Crystal  Case  Functional  Mean bond distance of the stretching bonds [Å]
Q³ α-cristobalite SiO2(101) surface (4.9 SiOH nm⁻²)  band of the Si-O stretch of O bonded to Hf and Si (mixed with the Hf-O stretch of O bonded to Hf and Si; one mode per cell) at the reacting site before the step O-HfCl3* + H → O-HfCl2* + HCl (earlier: HfCl4 binds at O-H and loses Cl as HCl), cell area 1.6 nm²  PBEsol  1.629